First-principles data

Task: estimate the r2SCAN result for tetragonal Ni6SnSb [P4/mmm].
Answer: resistivity–mean free path product along the worst axis 21.4 ×10⁻¹⁶ Ω m²

Q: What does r2SCAN give for tetragonal TiAlSb [I4/mmm]?
A: The ε_2^inter(3 eV) is 17 and the ε_2^inter(5 eV) is 17.

Q: What does r²SCAN+rVV10 give for hexagonal GdErH2Br4 [P-6m2]?
A: The number of electrons in occupied 4p states per Br atom is 5.3 and the DOS-weighted average of E − E_VBM over occupied Br 4p states is -2.14 eV.

Q: What does r²SCAN+rVV10 give for Ge2SeS [Pmc21]?
A: The electric field gradient (EFG) V_zz at selenium nuclei is -10.9 ×10²¹ V/m², the η_Q(Se) is 0.32, the electric field gradient (EFG) V_zz at sulfur nuclei is -6.83 ×10²¹ V/m², the η_Q(S) is 0.08, the unsigned quadrupole coupling constant (QCC) of S is 11.5 MHz and the highest zero-field quadrupole resonance frequency of the S nuclei is 5.73 MHz.